DFT results

r2SCAN+rVV10 gives scandium-doped tetragonal Hf0.25Zr0.75O2 (space group P42/nmc) with Sc on 12.5% of its cation sites and compensating vacancies on 3.12% of its O sites (stress-free, Zr21Hf7Sc4O62 SQS supercell, one configuration) a mean Bader charge on Sc atoms of 2.13 e, a mean Bader charge on Zr atoms of 2.70 e, a mean Bader charge on Hf atoms of 2.73 e and a mean Bader charge on O atoms of -1.36 e.
r2SCAN+rVV10 predicts that scandium-doped Hf0.5Zr0.5O2, antipolar orthorhombic phase (Pbca), 12.5% of cation sites doped, 3.12% of oxygen sites vacant as compensation (on a (001) polar-phase template at +2% epitaxial strain, in its own energetically favored orientation, one Hf14Zr14Sc4O62 quasirandom configuration) has a mean Bader charge on Sc atoms of 2.13 e, a mean Bader charge on Hf atoms of 2.72 e, a mean Bader charge on Zr atoms of 2.68 e and a mean Bader charge on O atoms of -1.36 e.